Relaxed structures from a DFT study of Ce on Zr's site in HfZrO4 (P-1)

They can include metastable forms and reference structures, such as a clean host or a free molecule. Learned potentials proposed many of the starting structures, and made any amorphous part.

A periodic cell (CeHf12O48Zr11, charge +2), relaxed in HSE06 with forces of up to 0.53 eV/Å left:
72
Lattice="-6.0065 5.1987 -5.2178 -6.0416 -5.2094 -5.2139 -3.3502 0.0228 10.493" pbc="T T T"
O -8.414 -0.841 -7.018
O -9.137 1.89 -7.022
Ce -10.321 0.003 -6.688
Hf -7.368 -2.448 -6.278
O -11.026 -1.387 -5.215
O -6.304 -3.939 -5.104
O -6.278 1.269 -5.128
O -11.264 1.296 -5.043
O -8.17 3.339 -4.554
O -8.133 -1.749 -4.395
Hf -9.848 -2.845 -4.075
Hf -4.788 -2.732 -4.117
Hf -9.91 2.466 -3.953
Zr -6.968 -0.205 -3.69
Zr -12.079 -0.247 -3.616
O -8.707 0.864 -3.483
O -10.494 -1.352 -2.665
O -5.366 -1.319 -2.686
O -5.411 3.786 -2.748
O -5.849 -3.884 -2.563
O -5.84 1.31 -2.488
O -10.964 1.353 -2.392
O -7.689 4.241 -1.865
O -12.824 -0.938 -1.786
O -7.686 -0.903 -1.81
O -2.443 -0.765 -1.764
Zr -9.393 0.186 -1.497
Zr -4.229 0.219 -1.492
Zr -14.483 0.244 -1.431
Hf -6.455 -2.379 -1.08
Hf -6.531 2.734 -1.061
O -8.208 1.683 -0.769
O -3.098 1.79 -0.795
O -8.124 -3.551 -0.744
O -10.015 -1.288 -0.069
O -4.861 -1.303 -0.078
O -5.38 1.233 0.144
O -10.482 1.251 0.19
O -7.205 -1.702 0.778
O -7.282 3.542 0.786
O -12.403 -1.584 0.88
Hf -8.889 -2.831 1.13
Hf -8.92 2.394 1.131
Zr -0.984 -0.273 1.478
Zr -11.006 -0.254 1.563
Zr -6.05 -0.213 1.559
O -2.658 0.809 1.798
O -7.682 -4.241 1.948
O -7.696 0.92 1.876
O -12.573 1.286 2.159
O -9.521 -1.339 2.518
O -9.552 3.878 2.539
O -4.484 -1.329 2.588
O -10.028 -3.835 2.787
O -4.912 1.347 2.796
O -9.973 1.353 2.771
O -6.816 -0.958 3.429
Zr -8.448 0.223 3.763
Zr -3.343 0.215 3.76
Hf -10.601 2.882 4.093
Hf -5.562 2.822 4.198
Hf -5.612 -2.38 4.259
O -7.251 1.704 4.518
O -7.231 -3.609 4.7
O -9.155 -1.272 5.182
O -4.04 -1.268 5.164
O -9.139 3.959 5.154
O -4.443 1.3 5.397
O -6.401 -1.608 6.067
Hf -8.043 2.372 6.353
Zr -5.148 -0.166 6.799
O -6.838 0.953 7.121

A periodic cell (CeHf12O48Zr11), relaxed in HSE06 with forces of up to 0.19 eV/Å left:
72
Lattice="-6.0065 5.1987 -5.2178 -6.0416 -5.2094 -5.2139 -3.3502 0.0228 10.493" pbc="T T T"
O -8.427 -0.899 -7.062
Ce -10.226 0.176 -6.709
Hf -7.33 -2.428 -6.296
Hf -7.323 2.832 -6.295
O -9.051 1.807 -5.979
O -10.983 -1.339 -5.239
O -6.269 -3.948 -5.109
O -6.253 1.26 -5.1
O -11.421 1.305 -5.017
O -8.121 -1.721 -4.417
O -8.08 3.485 -4.387
Hf -9.838 -2.823 -4.097
Hf -9.816 2.408 -4.091
Zr -12.065 -0.226 -3.65
Zr -6.917 -0.225 -3.686
O -8.641 0.873 -3.402
O -10.473 -1.345 -2.678
O -5.329 -1.336 -2.714
O -5.377 3.802 -2.734
O -5.869 -3.816 -2.525
O -5.816 1.323 -2.472
O -10.94 1.351 -2.443
O -12.78 -0.868 -1.751
O -7.654 -0.877 -1.793
O -2.503 -0.857 -1.796
O -7.625 4.345 -1.764
Zr -14.495 0.229 -1.464
Zr -9.374 0.22 -1.497
Zr -4.234 0.22 -1.502
Hf -6.472 -2.374 -1.063
Hf -6.486 2.79 -1.054
O -8.194 -3.464 -0.774
O -8.19 1.726 -0.771
O -3.054 1.75 -0.798
O -10.027 -1.265 -0.08
O -4.896 -1.262 -0.092
O -10.489 1.277 0.149
O -5.365 1.26 0.141
O -7.218 -1.71 0.826
O -7.235 3.486 0.841
O -12.347 -1.722 0.859
Hf -8.926 -2.813 1.126
Hf -8.934 2.4 1.133
Zr -11.112 -0.222 1.528
Zr -6.031 -0.21 1.549
Zr -0.908 -0.215 1.527
O -7.765 -4.325 1.85
O -12.831 0.908 1.793
O -7.744 0.889 1.843
O -2.622 0.871 1.825
O -9.524 -1.341 2.524
O -4.451 -1.331 2.53
O -9.566 3.875 2.543
O -10.068 -3.85 2.775
O -10.05 1.362 2.775
O -4.921 1.356 2.762
O -6.754 -0.855 3.455
Zr -8.478 0.228 3.741
Zr -3.34 0.231 3.738
Hf -5.581 -2.37 4.174
Hf -5.561 2.82 4.177
O -7.32 -3.435 4.441
O -7.289 1.742 4.459
O -4.01 -1.256 5.143
O -9.139 -1.259 5.164
O -9.113 3.956 5.158
O -4.468 1.285 5.376
O -6.323 -1.704 6.068
Hf -8.05 -2.786 6.35
Hf -8.033 2.386 6.352
Zr -5.135 -0.2 6.785
O -6.85 0.896 7.082

A periodic cell (CeHf12O48Zr11, charge -1, net moment 1 μB), relaxed in HSE06 with forces of up to 0.27 eV/Å left:
72
Lattice="-6.0065 5.1987 -5.2178 -6.0416 -5.2094 -5.2139 -3.3502 0.0228 10.493" pbc="T T T"
O -8.312 -0.909 -7.088
Ce -10.231 0.143 -6.684
Hf -7.322 -2.429 -6.301
Hf -7.329 2.841 -6.283
O -9.04 1.9 -5.961
O -11.032 -1.401 -5.166
O -6.26 -3.961 -5.127
O -6.254 1.255 -5.098
O -11.461 1.337 -4.964
O -8.119 -1.733 -4.41
O -8.065 3.496 -4.356
Hf -9.844 -2.823 -4.094
Hf -9.806 2.411 -4.1
Zr -6.913 -0.236 -3.681
Zr -12.063 -0.227 -3.649
O -8.641 0.863 -3.404
O -5.436 3.739 -2.756
O -10.464 -1.346 -2.658
O -5.307 -1.332 -2.71
O -5.932 -3.775 -2.572
O -5.825 1.294 -2.462
O -10.934 1.345 -2.429
O -7.646 -0.882 -1.788
O -2.482 -0.819 -1.785
O -12.776 -0.858 -1.74
O -7.624 4.36 -1.738
Zr -14.499 0.231 -1.469
Zr -9.372 0.215 -1.495
Zr -4.236 0.219 -1.499
Hf -6.453 -2.391 -1.069
Hf -6.487 2.788 -1.049
O -8.204 -3.45 -0.785
O -8.192 1.726 -0.773
O -3.065 1.768 -0.805
O -10.031 -1.266 -0.077
O -4.893 -1.256 -0.088
O -5.37 1.241 0.143
O -10.481 1.281 0.142
O -7.216 -1.708 0.825
O -12.345 -1.747 0.861
O -7.267 3.49 0.853
Hf -8.92 -2.809 1.121
Hf -8.944 2.4 1.136
Zr -11.122 -0.221 1.531
Zr -6.031 -0.215 1.549
Zr -0.89 -0.205 1.539
O -12.82 0.898 1.695
O -7.778 -4.337 1.84
O -7.743 0.89 1.837
O -2.639 0.851 1.816
O -9.451 -1.344 2.509
O -4.453 -1.333 2.534
O -9.568 3.884 2.537
O -10.072 -3.843 2.761
O -10.044 1.375 2.775
O -4.929 1.362 2.761
O -6.74 -0.836 3.466
Zr -8.486 0.222 3.734
Zr -3.339 0.233 3.734
Hf -5.58 -2.371 4.173
Hf -5.566 2.818 4.181
O -7.336 -3.405 4.404
O -7.298 1.747 4.445
O -4.012 -1.252 5.141
O -9.135 -1.259 5.171
O -9.1 3.959 5.153
O -4.471 1.284 5.37
O -6.317 -1.706 6.071
Hf -8.046 -2.804 6.353
Hf -8.044 2.382 6.353
Zr -5.137 -0.197 6.785
O -6.859 0.889 7.073

A periodic cell (CeHf12O48Zr11, charge +1, net moment 1 μB), relaxed in HSE06:
72
Lattice="-6.0065 5.1987 -5.2178 -6.0416 -5.2094 -5.2139 -3.3502 0.0228 10.493" pbc="T T T"
O -8.444 -0.928 -7.069
Ce -10.223 0.169 -6.702
Hf -7.326 -2.437 -6.297
Hf -7.323 2.834 -6.289
O -9.047 1.812 -5.974
O -11.055 -1.336 -5.199
O -6.264 -3.952 -5.106
O -6.253 1.257 -5.112
O -11.4 1.338 -5.01
O -8.127 -1.717 -4.425
O -8.057 3.492 -4.371
Hf -9.829 -2.823 -4.098
Hf -9.788 2.437 -4.089
Zr -6.917 -0.232 -3.698
Zr -11.976 -0.125 -3.602
O -8.639 0.879 -3.396
O -10.447 -1.337 -2.669
O -5.325 -1.341 -2.718
O -5.38 3.789 -2.734
O -5.866 -3.818 -2.515
O -5.816 1.314 -2.492
O -10.932 1.357 -2.443
O -12.773 -0.885 -1.787
O -7.637 -0.867 -1.791
O -2.499 -0.854 -1.792
O -7.612 4.341 -1.701
Zr -14.492 0.21 -1.473
Zr -9.345 0.21 -1.489
Zr -4.223 0.215 -1.507
Hf -6.464 -2.367 -1.062
Hf -6.466 2.749 -1.113
O -8.192 -3.447 -0.78
O -8.195 1.734 -0.75
O -3.057 1.749 -0.791
O -10.024 -1.275 -0.074
O -4.889 -1.243 -0.084
O -10.525 1.254 0.138
O -5.383 1.282 0.132
O -12.355 -1.73 0.838
O -7.217 -1.697 0.835
O -7.306 3.522 0.857
Hf -8.92 -2.808 1.118
Hf -9.061 2.343 1.144
Zr -11.142 -0.252 1.531
Zr -6.024 -0.197 1.546
Zr -0.891 -0.197 1.537
O -7.759 -4.371 1.802
O -12.844 0.899 1.794
O -2.613 0.867 1.834
O -7.721 0.978 1.838
O -9.524 -1.336 2.52
O -4.453 -1.321 2.537
O -9.579 3.852 2.544
O -10.045 -3.855 2.77
O -10.077 1.343 2.768
O -4.914 1.361 2.752
O -6.763 -0.843 3.44
Zr -8.484 0.23 3.74
Zr -3.336 0.239 3.745
Hf -5.601 -2.352 4.165
Hf -5.556 2.811 4.171
O -7.324 -3.441 4.417
O -7.286 1.733 4.456
O -9.138 -1.261 5.159
O -3.999 -1.267 5.152
O -9.105 3.958 5.154
O -4.464 1.28 5.37
O -6.317 -1.709 6.059
Hf -8.046 -2.789 6.35
Hf -8.031 2.381 6.337
Zr -5.139 -0.193 6.789
O -6.846 0.897 7.081

A periodic cell (CeHf12O48Zr11, charge +2), relaxed in DD-RSH-CAM with forces of up to 0.33 eV/Å left:
72
Lattice="-6.0065 5.1987 -5.2178 -6.0416 -5.2094 -5.2139 -3.3502 0.0228 10.493" pbc="T T T"
O -8.435 -0.883 -7.057
O -9.113 1.856 -7.009
Ce -10.328 -0.004 -6.69
Hf -7.369 -2.45 -6.278
O -11.04 -1.399 -5.215
O -6.291 -3.935 -5.097
O -6.265 1.271 -5.122
O -11.248 1.294 -5.034
O -8.18 3.356 -4.573
O -8.153 -1.718 -4.423
Hf -9.846 -2.848 -4.076
Hf -4.783 -2.729 -4.115
Hf -9.907 2.471 -3.944
Zr -6.972 -0.202 -3.689
Zr -12.089 -0.251 -3.615
O -8.688 0.889 -3.453
O -5.423 3.79 -2.759
O -10.509 -1.344 -2.672
O -5.38 -1.315 -2.691
O -5.837 -3.879 -2.557
O -5.826 1.309 -2.479
O -10.949 1.354 -2.383
O -7.705 4.22 -1.885
O -12.837 -0.951 -1.804
O -7.701 -0.918 -1.832
O -2.462 -0.787 -1.794
Zr -9.392 0.188 -1.494
Zr -4.226 0.22 -1.491
Zr -14.48 0.247 -1.429
Hf -6.465 -2.372 -1.079
Hf -6.538 2.732 -1.061
O -3.077 1.754 -0.767
O -8.109 -3.569 -0.72
O -8.193 1.659 -0.743
O -10.028 -1.285 -0.076
O -4.876 -1.306 -0.084
O -5.37 1.231 0.152
O -10.473 1.254 0.199
O -7.218 -1.682 0.763
O -7.296 3.557 0.771
O -12.407 -1.579 0.852
Hf -8.886 -2.827 1.132
Hf -8.92 2.393 1.134
Zr -0.987 -0.272 1.477
Zr -11.013 -0.258 1.561
Zr -6.057 -0.211 1.559
O -2.635 0.834 1.825
O -7.682 0.939 1.9
O -7.67 -4.224 1.968
O -12.56 1.3 2.173
O -9.531 -1.333 2.513
O -9.568 3.88 2.53
O -4.497 -1.319 2.58
O -10.013 -3.839 2.791
O -9.956 1.349 2.778
O -4.893 1.347 2.804
O -6.825 -0.969 3.413
Zr -8.441 0.224 3.765
Zr -3.334 0.217 3.762
Hf -10.602 2.886 4.084
Hf -5.566 2.821 4.196
Hf -5.616 -2.38 4.256
O -7.241 1.689 4.536
O -7.226 -3.617 4.712
O -9.152 3.963 5.144
O -9.164 -1.274 5.18
O -4.051 -1.269 5.156
O -4.428 1.301 5.403
O -6.409 -1.593 6.048
Hf -8.037 2.375 6.353
Zr -5.153 -0.162 6.795
O -6.827 0.97 7.14

A periodic cell (CeHf12O48Zr11), relaxed in DD-RSH-CAM with forces of up to 0.23 eV/Å left:
72
Lattice="-6.0065 5.1987 -5.2178 -6.0416 -5.2094 -5.2139 -3.3502 0.0228 10.493" pbc="T T T"
O -8.453 -0.928 -7.09
Ce -10.224 0.18 -6.699
Hf -7.335 -2.427 -6.299
Hf -7.328 2.833 -6.296
O -9.032 1.783 -5.951
O -10.994 -1.343 -5.25
O -6.258 -3.944 -5.101
O -6.24 1.262 -5.091
O -11.404 1.306 -5.008
O -8.139 -1.694 -4.444
O -8.094 3.514 -4.411
Hf -9.835 -2.824 -4.097
Hf -9.808 2.412 -4.088
Zr -12.072 -0.229 -3.65
Zr -6.923 -0.225 -3.687
O -8.623 0.898 -3.375
O -10.489 -1.341 -2.687
O -5.345 -1.334 -2.724
O -5.388 3.807 -2.74
O -5.848 -3.821 -2.515
O -5.8 1.32 -2.463
O -10.923 1.348 -2.435
O -12.799 -0.893 -1.776
O -7.671 -0.901 -1.819
O -2.521 -0.882 -1.822
O -7.642 4.321 -1.788
Zr -14.489 0.23 -1.464
Zr -9.368 0.22 -1.495
Zr -4.229 0.219 -1.503
Hf -6.477 -2.373 -1.065
Hf -6.491 2.788 -1.056
O -3.039 1.725 -0.773
O -8.179 -3.488 -0.749
O -8.175 1.701 -0.746
O -10.041 -1.267 -0.089
O -4.908 -1.266 -0.103
O -10.476 1.278 0.159
O -5.352 1.26 0.151
O -12.363 -1.7 0.833
O -7.231 -1.688 0.801
O -7.25 3.508 0.816
Hf -8.921 -2.811 1.128
Hf -8.929 2.4 1.135
Zr -11.12 -0.223 1.527
Zr -6.037 -0.211 1.548
Zr -0.914 -0.214 1.526
O -12.816 0.93 1.82
O -7.748 -4.301 1.874
O -7.726 0.913 1.868
O -2.603 0.897 1.851
O -9.539 -1.336 2.514
O -4.466 -1.327 2.521
O -9.582 3.878 2.533
O -10.053 -3.853 2.784
O -10.035 1.359 2.785
O -4.905 1.353 2.771
O -6.77 -0.88 3.429
Zr -8.471 0.227 3.74
Zr -3.334 0.232 3.74
Hf -5.585 -2.37 4.173
Hf -5.566 2.82 4.175
O -7.305 -3.458 4.465
O -7.274 1.717 4.483
O -4.022 -1.258 5.134
O -9.125 3.955 5.148
O -9.152 -1.262 5.154
O -4.455 1.289 5.386
O -6.338 -1.68 6.043
Hf -8.044 -2.786 6.349
Hf -8.03 2.386 6.353
Zr -5.142 -0.2 6.784
O -6.834 0.921 7.106

A periodic cell (CeHf12O48Zr11, charge -1, net moment 1 μB), relaxed in DD-RSH-CAM with forces of up to 0.13 eV/Å left:
72
Lattice="-6.0065 5.1987 -5.2178 -6.0416 -5.2094 -5.2139 -3.3502 0.0228 10.493" pbc="T T T"
O -8.326 -0.945 -7.121
Ce -10.214 0.136 -6.677
Hf -7.324 -2.431 -6.301
Hf -7.331 2.844 -6.285
O -9.018 1.877 -5.931
O -11.051 -1.407 -5.176
O -6.247 -3.959 -5.12
O -6.242 1.257 -5.087
O -11.445 1.335 -4.957
O -8.141 -1.704 -4.438
O -8.078 3.531 -4.381
Hf -9.844 -2.825 -4.093
Hf -9.797 2.417 -4.096
Zr -6.916 -0.237 -3.681
Zr -12.076 -0.229 -3.642
O -8.623 0.887 -3.378
O -5.455 3.738 -2.759
O -10.482 -1.341 -2.668
O -5.322 -1.33 -2.719
O -5.915 -3.78 -2.565
O -5.81 1.289 -2.453
O -10.919 1.343 -2.421
O -12.796 -0.883 -1.763
O -7.664 -0.906 -1.815
O -2.5 -0.845 -1.811
O -7.641 4.339 -1.758
Zr -14.495 0.233 -1.469
Zr -9.37 0.213 -1.494
Zr -4.231 0.216 -1.499
Hf -6.46 -2.389 -1.073
Hf -6.502 2.779 -1.05
O -8.188 -3.475 -0.761
O -3.053 1.743 -0.779
O -8.179 1.697 -0.747
O -10.046 -1.268 -0.086
O -4.904 -1.263 -0.101
O -5.357 1.238 0.151
O -10.468 1.285 0.15
O -12.362 -1.722 0.835
O -7.227 -1.686 0.799
O -7.285 3.515 0.827
Hf -8.914 -2.806 1.124
Hf -8.939 2.4 1.14
Zr -11.129 -0.221 1.528
Zr -6.038 -0.217 1.547
Zr -0.896 -0.201 1.541
O -12.794 0.933 1.724
O -2.622 0.879 1.844
O -7.761 -4.312 1.864
O -7.724 0.914 1.86
O -9.458 -1.336 2.498
O -4.466 -1.328 2.524
O -9.583 3.888 2.528
O -10.058 -3.845 2.77
O -10.026 1.372 2.785
O -4.914 1.359 2.769
O -6.755 -0.861 3.44
Zr -8.478 0.22 3.732
Zr -3.336 0.235 3.737
Hf -5.584 -2.37 4.171
Hf -5.573 2.817 4.179
O -7.322 -3.429 4.427
O -7.283 1.721 4.47
O -4.025 -1.253 5.132
O -9.111 3.958 5.145
O -9.15 -1.261 5.161
O -4.458 1.29 5.38
O -6.332 -1.678 6.045
Hf -8.039 -2.804 6.352
Hf -8.04 2.382 6.354
Zr -5.144 -0.195 6.784
O -6.843 0.916 7.099

A periodic cell (CeHf12O48Zr11, charge +1, net moment 1 μB), relaxed in DD-RSH-CAM with forces of up to 0.14 eV/Å left:
72
Lattice="-6.0065 5.1987 -5.2178 -6.0416 -5.2094 -5.2139 -3.3502 0.0228 10.493" pbc="T T T"
O -8.474 -0.965 -7.097
Ce -10.225 0.17 -6.691
Hf -7.333 -2.439 -6.298
Hf -7.326 2.836 -6.29
O -9.026 1.789 -5.947
O -11.076 -1.333 -5.206
O -6.252 -3.948 -5.097
O -6.24 1.259 -5.105
O -11.379 1.344 -4.999
O -8.148 -1.689 -4.451
O -8.069 3.524 -4.397
Hf -9.831 -2.821 -4.099
Hf -9.777 2.447 -4.087
Zr -6.923 -0.233 -3.702
Zr -11.97 -0.106 -3.589
O -8.618 0.909 -3.367
O -10.457 -1.326 -2.677
O -5.341 -1.338 -2.729
O -5.391 3.789 -2.743
O -5.846 -3.823 -2.504
O -5.802 1.31 -2.485
O -10.912 1.357 -2.434
O -12.786 -0.907 -1.814
O -7.652 -0.889 -1.818
O -2.516 -0.878 -1.818
O -7.627 4.318 -1.725
Zr -14.483 0.211 -1.473
Zr -9.336 0.209 -1.486
Zr -4.217 0.213 -1.508
Hf -6.47 -2.365 -1.064
Hf -6.469 2.745 -1.124
O -8.177 -3.47 -0.758
O -3.045 1.721 -0.765
O -8.181 1.712 -0.722
O -10.037 -1.277 -0.082
O -4.901 -1.243 -0.095
O -5.375 1.286 0.137
O -10.515 1.25 0.15
O -12.371 -1.712 0.81
O -7.23 -1.674 0.807
O -7.324 3.55 0.837
Hf -8.915 -2.81 1.119
Hf -9.067 2.331 1.153
Zr -11.156 -0.262 1.532
Zr -6.037 -0.193 1.542
Zr -0.894 -0.194 1.537
O -7.736 -4.338 1.834
O -12.83 0.917 1.821
O -2.596 0.895 1.857
O -7.716 0.993 1.865
O -9.542 -1.335 2.511
O -4.471 -1.314 2.526
O -9.593 3.85 2.535
O -10.03 -3.86 2.78
O -10.068 1.334 2.776
O -4.898 1.36 2.758
O -6.781 -0.867 3.414
Zr -8.48 0.228 3.74
Zr -3.329 0.238 3.744
Hf -5.603 -2.348 4.165
Hf -5.561 2.811 4.166
O -7.306 -3.462 4.442
O -7.27 1.706 4.479
O -9.152 -1.266 5.149
O -4.005 -1.274 5.145
O -9.115 3.956 5.144
O -4.451 1.28 5.375
O -6.33 -1.685 6.036
Hf -8.025 2.378 6.335
Hf -8.04 -2.791 6.351
Zr -5.139 -0.194 6.787
O -6.827 0.919 7.105
